## BrFRb in I4/mmm, No. 139
HSE06 results
second-order elastic constant C44: 3.31 GPa
Poisson's ratio (Voigt–Reuss–Hill average): 0.333
longitudinal sound speed in the polycrystalline material: 2.783 km/s
polycrystalline shear wave velocity: 1.392 km/s
Debye temperature (elastic): 153.8 K

## AlHf8 in I4/mmm, No. 139
PET-OMat-S (machine-learned potential) results
second-order elastic constant C44: 68.34 GPa
Poisson's ratio (Voigt–Reuss–Hill average): 0.289
longitudinal sound speed in the polycrystalline material: 3.624 km/s
polycrystalline shear wave velocity: 1.975 km/s
Debye temperature (elastic): 235.4 K

## GaPtU in P-62m, No. 189
MACE-MPA-0 (machine-learned potential) results
second-order elastic constant C44: 60.93 GPa
Poisson's ratio (Voigt–Reuss–Hill average): 0.350

## InKTe2 in I-42d, No. 122
SevenNet-0 (machine-learned potential) results
remark: doubtful: the cell is unstable against strain in DFT
second-order elastic constant C44: 6.26 GPa
Poisson's ratio (Voigt–Reuss–Hill average): 0.333
longitudinal sound speed in the polycrystalline material: 2.440 km/s
polycrystalline shear wave velocity: 1.221 km/s
Debye temperature (elastic): 117.6 K

## BeCd3S2Te2 in R3m, No. 160
SevenNet-l3i5 (machine-learned potential) results
second-order elastic constant C44: 12.55 GPa
Poisson's ratio (Voigt–Reuss–Hill average): 0.352
longitudinal sound speed in the polycrystalline material: 3.623 km/s
polycrystalline shear wave velocity: 1.732 km/s
Debye temperature (elastic): 191.6 K

## S8Si3Zr in P-3m1, No. 164
LDA results
second-order elastic constant C44: 12.71 GPa
maximum zone-centre phonon frequency ω_max of the modelled cell: 516.4 cm⁻¹
Poisson's ratio (Voigt–Reuss–Hill average): 0.252

## Co3Ir2 in I4/mmm, No. 139
r2SCAN results
remark: doubtful
second-order elastic constant C44: 171.9 GPa
Poisson's ratio (Voigt–Reuss–Hill average): 0.309
longitudinal sound speed in the polycrystalline material: 5.256 km/s
polycrystalline shear wave velocity: 2.762 km/s
Debye temperature (elastic): 398.2 K

## AgC2Rb in P4/mmm, No. 123
r2SCAN results
second-order elastic constant C44: 1.69 GPa
Poisson's ratio (Voigt–Reuss–Hill average): 0.298

## HfMn4P2 in P42/mnm
PET-OMat-S (machine-learned potential) results
second-order elastic constant C44: 128.4 GPa
Poisson's ratio (Voigt–Reuss–Hill average): 0.269
longitudinal sound speed in the polycrystalline material: 6.090 km/s
polycrystalline shear wave velocity: 3.426 km/s
Debye temperature (elastic): 491.7 K

## NbAu4 in I4/m
r2SCAN results
second-order elastic constant C44: 29.45 GPa
Poisson's ratio (Voigt–Reuss–Hill average): 0.434
longitudinal sound speed in the polycrystalline material: 3.500 km/s
polycrystalline shear wave velocity: 1.192 km/s
Debye temperature (elastic): 155.7 K

## CaPSY in R3m, No. 160
r2SCAN results
second-order elastic constant C44: 54.30 GPa
Poisson's ratio (Voigt–Reuss–Hill average): 0.212
longitudinal sound speed in the polycrystalline material: 6.342 km/s
polycrystalline shear wave velocity: 3.832 km/s
Debye temperature (elastic): 441.3 K

## NiRu3Y4 in I4/mmm, No. 139
PET-OMat-S (machine-learned potential) results
second-order elastic constant C44: 31.93 GPa
Poisson's ratio (Voigt–Reuss–Hill average): 0.326
longitudinal sound speed in the polycrystalline material: 4.529 km/s
polycrystalline shear wave velocity: 2.302 km/s
Debye temperature (elastic): 284.8 K

## Ba2Pt4InSn in P-3m1
SevenNet-0 (machine-learned potential) results
second-order elastic constant C44: 13.38 GPa
Poisson's ratio (Voigt–Reuss–Hill average): 0.347
longitudinal sound speed in the polycrystalline material: 3.152 km/s
polycrystalline shear wave velocity: 1.524 km/s
Debye temperature (elastic): 172.1 K

## Fe7Zr6 in R-3m, No. 166
EAM (force field) results
second-order elastic constant C44: 66.38 GPa
Poisson's ratio (Voigt–Reuss–Hill average): 0.301
longitudinal sound speed in the polycrystalline material: 5.981 km/s
polycrystalline shear wave velocity: 3.192 km/s
Debye temperature (elastic): 430.1 K

## AgTe2Y in P-42_1m, No. 113
PET-OMat-S (machine-learned potential) results
second-order elastic constant C44: 22.55 GPa
Poisson's ratio (Voigt–Reuss–Hill average): 0.278
longitudinal sound speed in the polycrystalline material: 3.213 km/s
polycrystalline shear wave velocity: 1.783 km/s
Debye temperature (elastic): 190.5 K

## AgAu2Mg3Y3 in P-62m, No. 189
MACE-MPA-0 (machine-learned potential) results
second-order elastic constant C44: 37.59 GPa
Poisson's ratio (Voigt–Reuss–Hill average): 0.335
longitudinal sound speed in the polycrystalline material: 3.773 km/s
polycrystalline shear wave velocity: 1.879 km/s
Debye temperature (elastic): 219.4 K

## V3Cr2Al2 in R-3m
MACE-MPA-0 (machine-learned potential) results
second-order elastic constant C44: 65.05 GPa
Poisson's ratio (Voigt–Reuss–Hill average): 0.296
longitudinal sound speed in the polycrystalline material: 6.649 km/s
polycrystalline shear wave velocity: 3.577 km/s
Debye temperature (elastic): 499.6 K

## Cu4Pt5 in I4/mmm, No. 139
MEAM (force field) results
second-order elastic constant C44: 67.43 GPa
Poisson's ratio (Voigt–Reuss–Hill average): 0.390
longitudinal sound speed in the polycrystalline material: 4.007 km/s
polycrystalline shear wave velocity: 1.700 km/s
Debye temperature (elastic): 238.7 K

## Hf3ZrFe4 in P4/mmm
PBEsol results
second-order elastic constant C44: 61.88 GPa
Poisson's ratio (Voigt–Reuss–Hill average): 0.309
longitudinal sound speed in the polycrystalline material: 4.982 km/s
polycrystalline shear wave velocity: 2.620 km/s
Debye temperature (elastic): 354.0 K

## ordered Cd0.5Zn0.5Si0.5Ge0.5As2 in I-4, No. 82
r2SCAN results
second-order elastic constant C44: 51.18 GPa
maximum zone-centre phonon frequency ω_max of the modelled cell: 376.2 cm⁻¹
CdZnSi2As4–CdZnGe2As4 mixing energy (I-4 endmembers as reference): 1.910 meV/atom
Poisson's ratio (Voigt–Reuss–Hill average): 0.265
longitudinal sound speed in the polycrystalline material: 4.841 km/s
polycrystalline shear wave velocity: 2.739 km/s

## CsK2InBr4 in I4/mmm
HSE06 results
second-order elastic constant C44: 3.97 GPa
Poisson's ratio (Voigt–Reuss–Hill average): 0.298
longitudinal sound speed in the polycrystalline material: 2.599 km/s
polycrystalline shear wave velocity: 1.395 km/s
Debye temperature (elastic): 134.8 K

## AlIn5P6 in R3, No. 146
PET-OMAD-S (machine-learned potential) results
second-order elastic constant C44: 26.79 GPa
maximum zone-centre phonon frequency ω_max of the modelled cell: 393.7 cm⁻¹
Poisson's ratio (Voigt–Reuss–Hill average): 0.300
empirically predicted hardness HV: 4.682 GPa
longitudinal sound speed in the polycrystalline material: 4.938 km/s
polycrystalline shear wave velocity: 2.641 km/s

## Al8MoNiTi2 in P3m1, No. 156
EAM (force field) results
second-order elastic constant C44: 25.65 GPa
maximum zone-centre phonon frequency ω_max of the modelled cell: 417.0 cm⁻¹
Poisson's ratio (Voigt–Reuss–Hill average): 0.332
longitudinal sound speed in the polycrystalline material: 5.288 km/s
polycrystalline shear wave velocity: 2.653 km/s
Debye temperature (elastic): 347.9 K

## ordered In0.8Ga0.2As0.4Sb0.6 in I-4m2, No. 119
PET-MAD-S 1.6 (machine-learned potential) results
second-order elastic constant C44: 32.09 GPa
Poisson's ratio (Voigt–Reuss–Hill average): 0.284
empirically predicted hardness HV: 3.677 GPa
longitudinal sound speed in the polycrystalline material: 3.801 km/s
polycrystalline shear wave velocity: 2.086 km/s
Debye temperature (elastic): 220.4 K

## Ba2Cu6P3 in P-62m
SevenNet-0 (machine-learned potential) results
second-order elastic constant C44: 18.10 GPa
Poisson's ratio (Voigt–Reuss–Hill average): 0.327

## Ta4W5 in I4/mmm, No. 139
EAM (force field) results
second-order elastic constant C44: 122.6 GPa
maximum zone-centre phonon frequency ω_max of the modelled cell: 189.3 cm⁻¹
Poisson's ratio (Voigt–Reuss–Hill average): 0.312
longitudinal sound speed in the polycrystalline material: 4.665 km/s
polycrystalline shear wave velocity: 2.440 km/s
Debye temperature (elastic): 318.1 K

## Al3B2Fe5 in P4/mbm, No. 127
r2SCAN results
remark: doubtful
second-order elastic constant C44: 127.9 GPa
maximum local spin moment: 1.742 μB

## ordered Ba0.5Sr0.5SnN2 in I-4, No. 82
r2SCAN results
second-order elastic constant C44: 48.98 GPa
Poisson's ratio (Voigt–Reuss–Hill average): 0.336
longitudinal sound speed in the polycrystalline material: 4.716 km/s
polycrystalline shear wave velocity: 2.343 km/s
Debye temperature (elastic): 299.5 K

## Co2Fe3Rh in P4/mmm, No. 123
PET-OMat-S (machine-learned potential) results
second-order elastic constant C44: 109.7 GPa
Poisson's ratio (Voigt–Reuss–Hill average): 0.323
longitudinal sound speed in the polycrystalline material: 5.485 km/s
polycrystalline shear wave velocity: 2.805 km/s
Debye temperature (elastic): 406.3 K

## Ni6InSn in P-6m2
MACE-MPA-0 (machine-learned potential) results
second-order elastic constant C44: 58.60 GPa
Poisson's ratio (Voigt–Reuss–Hill average): 0.324
longitudinal sound speed in the polycrystalline material: 5.082 km/s
polycrystalline shear wave velocity: 2.595 km/s
Debye temperature (elastic): 368.4 K

## Hf2N7Ti5 in R-3m, No. 166
PET-MAD-S 1.6 (machine-learned potential) results
second-order elastic constant C44: 186.6 GPa
Poisson's ratio (Voigt–Reuss–Hill average): 0.249

## C4HfMoZr2 in R3m, No. 160
MACE-MPA-0 (machine-learned potential) results
second-order elastic constant C44: 193.6 GPa
Poisson's ratio (Voigt–Reuss–Hill average): 0.249
longitudinal sound speed in the polycrystalline material: 7.845 km/s
polycrystalline shear wave velocity: 4.532 km/s
Debye temperature (elastic): 649.1 K